DFT results

| Crystal | Case | Theory | Remark | Result |
|---|---|---|---|---|
| the reaction MoCp2Cl2* + O* → MoCpCl2* + cyclo[CH(O)CHCHCHCH]* on Mo(110) | - | optB88-vdW//rev-vdW-DF2 | this method puts whole depositions too far uphill | reaction energy with each species adsorbed separately -1.26 eV |
| loss of one H atom from adsorbed Hf(NH$_{3}$) to the Hf/N-terminated HfN(100) surface, leaving Hf(NH$_{2}$)* and H* | - | RPBE//rev-vdW-DF2 | this method puts whole depositions too far uphill; the program warned about an electronic state | reaction energy with each species adsorbed separately -1.24 eV |
| amorphous Si$_{2}$N$_{2}$O surface terminated with 1.7 NH$_{2}$, 3.4 OH and 3.4 NH groups per nm² | reaction O-H* + HfCp(NMe2)3 → O-Hf(NMe2)3* + CpH (HfCp(NMe2)3 = (cyclopentadienyl)tris(dimethylamido)hafnium), in-plane cell area 1.18 nm² | HSE06-D3(BJ)//r2SCAN+rVV10 | not checked against measurements; its edge-sharing tetrahedra may be unusually reactive; one patch of a glass that a learned potential made; the slab has a lower form | overall energy change of reaction from isolated reactants to isolated products -0.84 eV |
| the reaction NH2* + O* → NH* + OH* on Al/Sc-terminated Al3Sc(111) | - | r2SCAN+rVV10//rev-vdW-DF2 | not checked against measurements | reaction energy with each species adsorbed separately 0.52 eV |
| breakup of surface-bound SiCl$_{2}$I into surface-bound SiCl$_{2}$ and I fragments on (021)-oriented, Si-terminated C49 TiSi$_{2}$ (crystal axes chosen so that a < c < b) | - | optB88-vdW//rev-vdW-DF2 | not checked against measurements; the surface itself rearranges; a bond is so stretched that an adsorbate may be little more than its pieces | reaction energy with each species adsorbed separately -0.68 eV |
| a-Si$_{3}$N$_{4}$ slab terminated by NH$_{2}$ (4.3 nm⁻²) and NH (4.3 nm⁻²) | reaction [C11H19O2]* + Ru(tmm)(CO)3 → [C11H19O2]Ru(tmm)(CO)2* + CO (Ru(tmm)(CO)3 = tricarbonyl(trimethylenemethane)ruthenium) at a full inhibitor layer of 2,2,6,6-tetramethyl-3,5-heptanedione (enol) (bound by Hthd + NH2* → C11H19O2* + NH3; 1.7 per nm²), in-plane cell area 1.16 nm² | HSE06-D3(BJ)//r2SCAN+rVV10 | not checked against measurements; its edge-sharing tetrahedra may be unusually reactive; one patch of a glass that a learned potential made; the slab has a lower form | ΔE$_{rxn}$ (separated reactants → adsorbed products) 1.64 eV; overall energy change of reaction from isolated reactants to isolated products 1.65 eV |
| the reaction Ti(NH)I3* → Ti(NH)I2* + I* on N/Ti-terminated TiN(100) | - | optB88-vdW//rev-vdW-DF2 | this method puts whole depositions too far uphill | reaction energy with each species adsorbed separately 0.32 eV |
| reaction Mo(Cp)* + H* → Mo* + CpH* on Si-terminated tetragonal MoSi2(112) | - | optB88-vdW//rev-vdW-DF2 | this method puts whole depositions too far uphill | reaction energy with each species adsorbed separately 1.95 eV |
| the reaction cyclo[CCCH2CHCHCHCH2CH]* → cyclo[CCCH2CHCHCCH2CH]* + H* on Rh(211) | - | r2SCAN+rVV10//rev-vdW-DF2 | not checked against measurements; the slab's lower magnetic state isn't used | reaction energy with each species adsorbed separately 0.33 eV |
| reaction (Cp)* → CHCHCHCHCH* on Si-terminated NbSi2(10-12) | - | optB88-vdW//rev-vdW-DF2 | not checked against measurements | reaction energy with each species adsorbed separately -0.27 eV |
| otherwise H-saturated Si(001)(2×1) containing rebonded SB steps | reaction GeH4(g) → GeH3* + H* (dissociative adsorption) at two neighbouring rebonded atoms at a step's foot (bare Si and bare Si), in-plane supercell area 4.73 nm² | HSE06-D3(BJ)//r2SCAN+rVV10 | not checked against measurements; other bonds change too; the product isn't quite the equation's | product energy referenced to the separated reactants -1.36 eV |
| amorphous SiO$_{2}$ film surface with an areal OH density of 4.1/nm² | reaction Ru(tmm)(CO)3 → Ru(tmm)(CO)2* + CO (Ru(tmm)(CO)3 = tricarbonyl(trimethylenemethane)ruthenium) at a full inhibitor layer of acetic acid (bound by AcOH + OH* → C2H3O2* + H2O; 3.4 per nm²), in-plane cell area 1.45 nm² | ωB97M-V//r2SCAN+rVV10 | not checked against measurements; one patch of a glass that a learned potential made; the slab has a lower form | ΔE$_{rxn}$ (separated reactants → adsorbed products) 0.51 eV; overall energy change of reaction from isolated reactants to isolated products 0.81 eV |
| surface reaction Al(C$_{2}$H$_{5}$)$_{2}$(ads) + NiCl$_{2}$(ads) → Al(C$_{2}$H$_{5}$)$_{2}$Cl(ads) + NiCl(ads) on Al/Ni-terminated NiAl(110) | - | RPBE//rev-vdW-DF2 | this method puts whole depositions too far uphill | reaction energy with each species adsorbed separately 0.01 eV |
| amorphous SiC:H with a hydrogen content of 42 at.% (simulation cell Si$_{40}$C$_{44}$H$_{60}$) | reaction Si-CH3 + NH3 → Si-NH2 + CH4 of one molecule with one Si-CH3 bond, at a representative 1.88 Å Si–C bond, with the attacked Si coordinated by 4 C, and the leaving C by 3 H and 1 Si at 106°, 108° and 120° to that bond | rev-vdW-DF2 on r2SCAN+rVV10 geometries | the same calculation in r2SCAN+rVV10 missed its lab check on reaction energies; the glass is a bond-switching model | reaction energy ΔE (from the isolated molecule and bare glass, byproduct released as gas, negative if favorable) -0.69 eV |
| bare Cu(111) surface | reaction Hhfac → C5HF6O2* + H* (by C-H scission; Hhfac = hexafluoroacetylacetone (enol)), in-plane cell area 0.88 nm² | r2SCAN+rVV10 | not checked against measurements | ΔE$_{rxn}$ (separated reactants → adsorbed products) -0.27 eV |
| CH$_{3}$CH$_{2}$OH* → CH$_{3}$CH$_{2}$O* + H* on Ir(111) | - | rev-vdW-DF2 | not checked against measurements | reaction energy with each species adsorbed separately 0.10 eV |
| elementary step cyclo[CH$_{2}$CH$_{2}$CHCHCH]* → CpH* + H* over Ru(10$\bar{1}$5) | - | optB88-vdW//rev-vdW-DF2 | not checked against measurements | reaction energy with each species adsorbed separately -0.42 eV |
| AlN(0001) surface terminated by NH$_{2}$ on three quarters of the top Al and by NH$_{3}$ on the remaining quarter | reaction N-H* + Ru(acac)3 → N-Ru(acac)2* + Hacac (Ru(acac)3 = tris(acetylacetonato)ruthenium), in-plane cell area 1.00 nm² | HSE06-D3(BJ)//r2SCAN+rVV10 | not checked against measurements; the polar slab has an unscreened field | ΔE$_{rxn}$ (separated reactants → adsorbed products) 0.22 eV; overall energy change of reaction from isolated reactants to isolated products 0.45 eV; desorption energy E$_{des}$ of the gas-phase product 0.23 eV |
| OH-passivated 4H-SiC(0001) (one Si–OH bond per topmost Si) | reaction Ru(tmm)(CO)3 → Ru(tmm)(CO)2* + CO (Ru(tmm)(CO)3 = tricarbonyl(trimethylenemethane)ruthenium), in-plane cell area 0.98 nm² | rev-vdW-DF2//r2SCAN+rVV10 | not checked against measurements; on the hexagonally stacked one of this polytype's two terraces | overall energy change of reaction from isolated reactants to isolated products 1.25 eV |
| dissociation of adsorbed Ta(CH$_{3}$) into Ta(CH$_{2}$)* and H* on Si-terminated TaSi$_{2}$(10$\bar{1}$2) | - | r2SCAN+rVV10//rev-vdW-DF2 | this method puts whole depositions too far uphill | reaction energy with each species adsorbed separately 0.28 eV |
| otherwise clean Al$_{0.25}$Ga$_{0.75}$N(10$\bar{1}$0) surface | reaction Mg(C5H5)2(g) + NH2* → NH(MgC5H5)* + C5H6(g) (exchange with a surface group; the two bonds swap partners) at a surface Ga atom, neighbouring N site occupied by H, cell area 1.29 nm² | HSE06-D3(BJ)//r2SCAN+rVV10 | not checked against measurements; one random arrangement of the alloy | reaction energy after desorption of the gaseous product, relative to the separated reactants -1.98 eV; pre-desorption reaction energy, from separated reactants to adsorbed products -2.71 eV; desorption energy E$_{des}$ (gaseous product) 0.73 eV |
| the reaction CH* → C* + H* on Al-terminated RuAl(100) | - | RPBE//rev-vdW-DF2 | not checked against measurements | reaction energy with each species adsorbed separately 0.43 eV |
| the reaction AlF3* → AlF2* + F* on Al-terminated γ-TiAl(110) | - | RPBE//rev-vdW-DF2 | this method puts whole depositions too far uphill | reaction energy with each species adsorbed separately 0.53 eV |
| SiHCl* → SiH* + Cl* on W(110) | - | optB88-vdW//rev-vdW-DF2 | not checked against measurements | reaction energy with each species adsorbed separately -0.83 eV |